Calculated properties

compound & case & method & remark & result \\
\hline
Si on Al's site near the interface of Al2O3 on Si(001) & 1.6 Å into the amorphous Al2O3 from interface 2, the lower (001) face of Si against Al2O3, at a site bonded to 4 O, Fermi level at the VBM of Si, against Si and fcc Al & HISS & one site in one model; a hybrid's energy for a metal is a doubtful reference; not checked against measurements & ΔE$_{f}$, charge state +1 0.32 eV; ΔE$_{f}$, charge state -1 4.04 eV \\
interstitial Cl in a non-crystalline In-Ga-Zn mixed oxide (In:Ga:Zn = 3:2:1 by moles of metal) & where at charge -1 it settles as chloride, Cl forming 2.60 Å and 2.69 Å bonds to In, Fermi level at the bottom of the conduction band, ½Cl$_{2}$ as the reference state & DFT-r2SCAN & a learned potential made the glass; not checked against measurements; one site in one model; includes a lasting rearrangement of the glass & ΔE$_{f}$ (charge -1) -1.08 eV \\
interstitial Zn near the interface of amorphous Al2O3 on amorphous InGaZn4O7 & 1.9 Å into the amorphous InGaZn4O7 from interface 1, bonded to 4 O at charge +2, Fermi level at the VBM of amorphous InGaZn4O7, against hcp Zn & DFT-r2SCAN & one site in one model; includes a wider rearrangement of the stack; the defect moves or rebonds away from this site; not checked against measurements & ΔE$_{f}$, charge state +2 -2.95 eV \\
interstitial H near the Al$_{2}$O$_{3}$/Ge(001) interface & 2.2 Å into the Ge from interface 2, the lower (001) face of Ge against Al2O3, bonded to 1 O at charge +1, bonded to 1 Ge at charge -1, Fermi level at the VBM of Ge, against H2 molecules & DFT-r2SCAN & one site in one model; not checked against measurements & ΔE$_{f}$, charge state 0 1.11 eV; ΔE$_{f}$, charge state -1 1.26 eV \\
vacant O site in amorphous In–Mg–Zn oxide (In:Mg:Zn = 3:1:2) & site-averaged, Fermi level at the conduction band minimum (n-type limit), ½O$_{2}$ reference & DFT-HSE06 & a learned potential made the glass; not checked against measurements; some of its traps are shallow in r2SCAN, and may ionise in a larger cell & ΔE$_{f}$ (charge 0) 3.19 eV \\
Ta(CO)$_{2}$_ad on N-term. ε-TaN(10$\bar{1}$1) & - & optB88-vdW//rev-vdW-DF2 & the same calculation in rev-vdW-DF2 missed its lab check & formation energy relative to Ta(s), CH$_{4}$(g), H$_{2}$O(g) and H$_{2}$(g) 1.09 eV \\
interstitial H near the interface of Si3N4 on GaN(1-100) & 2.2 Å into the GaN from interface 2, bonded to 1 N at charge +1, bonded to 3 Ga at charge -1, Fermi level at the VBM of GaN, against H2 molecules & DFT-HSE06 & one site in one model; its rebonding leaves an atom further out short of a bond; not checked against measurements & ΔE$_{f}$, charge state +1 -1.24 eV \\
Co(EtCp) adsorbed on Co/Si-terminated CoSi2(110) & - & RPBE//rev-vdW-DF2 & the same calculation in rev-vdW-DF2 missed its lab check & energy of formation from Co(s), CH$_{4}$(g) and H$_{2}$(g) 6.97 eV \\